compound	space group	case	functional	remark	result	lab value
AlBaPdZn2	Imm2, orthorhombic	at a pressure of 2 GPa	PET-MAD-S 1.6 (machine-learned potential)	without LO-TO splitting	maximum zone-center phonon frequency (no LO-TO splitting) 283 cm-1	-
HfPtS8Sn2	C2/m, monoclinic	+1.5% equibiaxial strain in (100)	HSE06	-	unit cell dimension a 12.43 angstrom; lattice parameter b 7.496 angstrom; unit cell dimension c 7.232 angstrom; ρ_calc 5.186 g/cc; average nearest-neighbor distance 2.457 angstrom; smallest first-neighbour distance of tin 2.551 angstrom	-
SeTe5Zn6	P3m1, trigonal	-	GLLB-SC	-	directional harmonic mean hole mass ⟨1/m_h*⟩⁻¹ 0.258 m₀	-
K4SSe3	P3m1, trigonal	-	PBE0	-	bulk modulus B 15 GPa	-
AuCa2Ga3	Cm, monoclinic	uniaxial [001] strain of -2.4%	r²SCAN+SOC	-	near-Fermi-level density of states (DOS, window half-width ≈ 0.2 eV) 0.344 states/eV per atom; elastic strain energy 3.314 meV/atom; σ_uniaxial (tensile > 0) -2.212 GPa	-
IrPdSi	F-43m	-	RPA@r²SCAN	-	formation energy -0.53 eV atom⁻¹	-
InO4RhZn	Imma, orthorhombic	-	r²SCAN+rVV10	-	calculated band gap E_g 1.10 eV	-
Cd2O5Zn3	R-3m, rhombohedral	-	HSE06	-	calculated minimum vertical band gap 1.777 eV	Cd0.4Zn0.6O (alloy, wurtzite, P63mc): optical gap 2.95 eV (direct, electrodeposited polycrystalline film, optical transmission)
B5N4P	Imm2, orthorhombic	-	r2SCAN	-	unit cell dimension a 2.691 angstrom; lattice parameter b 13.60 angstrom; unit cell dimension c 3.802 angstrom; ρ_calc 3.368 g/cc; average nearest-neighbor distance 1.608 angstrom	-
Hg3SeTe3Zn	Pmm2, orthorhombic	+0.8% equibiaxial strain in (001)	r2SCAN	-	cell volume per atom 32.3 Å^3/atom	-
O5Sc2Ti	Cmc21, orthorhombic	-	rigid-ion Morse (force field)	-	wavenumber of the lowest-lying optical phonon at the Brillouin zone centre (negative if imaginary) 110.6 cm-1	-
RhCu2Al	I4/mmm	-	r²SCAN+rVV10	-	formation energy -0.34 eV atom⁻¹	-
CNbSiTi	P-6m2, hexagonal	-	r2SCAN	-	formation energy -0.76 eV atom⁻¹	-
Co2InMn	Fm-3m, cubic	-	RPA@PBEsol	doubtful: it includes the strain energy of another functional's geometry	formation energy 0.02 eV atom⁻¹	-
KLaO2	P63/mmc, hexagonal	-	HSE06	-	wavenumber of the lowest-lying optical phonon at the Brillouin zone centre (negative if imaginary) 34.59 cm-1	-
Ca6FNPb2	Fm-3m, cubic	-	PBEsol	-	modulus of rigidity (Hill average) 38.92 GPa; VRH Young's modulus 91.42 GPa; elastic stiffness coefficient c11 91.78 GPa; elastic stiffness coefficient c12 24.34 GPa; elastic stiffness coefficient c44 42.82 GPa; ν_VRH 0.175	-